Simulation summary

1. CaC4Se4 [I4_1/amd, No. 141]: r²SCAN density 2.720 g/cm³, mean distance to the nearest neighbour 1.742 Å, lattice constant a 9.344 Å, lattice constant c 11.30 Å, mean distance from the Se site to its first shell of neighbours 1.844 Å